First-principles data

RhCl3 on CO/Rh(111) at a precoverage of 9.9 CO/nm², lateral cell area: 1.01 nm²; RPBE//rev-vdW-DF2 (remark: the same calculation in rev-vdW-DF2 missed its lab check on clean surfaces); ΔE_ads (negative for stable adsorption): 1.54 eV
MoF6 adsorbed on Mo(321) already carrying 5.4 Al adatoms per square nanometre, lateral cell area: 1.11 nm²; rev-vdW-DF2 (remark: this method missed its lab check on clean surfaces); ΔE_ads (negative for stable adsorption): -3.37 eV
CH3CH(CH3)OH on CH2CHCH2/Ir(111) at a precoverage of 2.9 CH2CHCH2/nm², lateral cell area: 1.03 nm²; r2SCAN+rVV10//rev-vdW-DF2 (remark: the same calculation in rev-vdW-DF2 missed its lab check on clean surfaces; the layer rearranges into a higher form than its reference, and a lower one may exist); ΔE_ads (negative for stable adsorption): -0.72 eV; ΔΔE_ads vs. clean surface (positive = weaker binding): 0.37 eV
(CH3)2NNH2 adsorbed on Ru(0001) precovered with 2.0 CH2CHCHCH2 per nm², 1.02 nm² cell; RPBE//rev-vdW-DF2 (remark: the same calculation in rev-vdW-DF2 missed its lab check on clean surfaces); ΔE_ads (negative for stable adsorption): 0.23 eV; ΔΔE_ads vs. clean surface (positive = weaker binding): 0.72 eV
MeOH adsorbed on Si(100)-(2×1), with one Br on each dimer atom, molecular adsorption, coverage 0.85 nm⁻²; RPBE-D3//r2SCAN+rVV10 (remark: not checked against measurements); binding energy to the surface (negative if bound): -0.23 eV
hexafluorobutadiene adsorbed on aminated monoclinic HfO2(001), with 3.8 bridging NH2 and 3.8 bridging OH per nm², molecular adsorption, coverage 0.95 nm⁻²; RPBE-D3//r2SCAN+rVV10 (remark: not checked against measurements; the surface is metastable, as it has a lower form; at best metastable, as a reacted form is lower in r2SCAN+rVV10); binding energy to the surface (negative if bound): -0.39 eV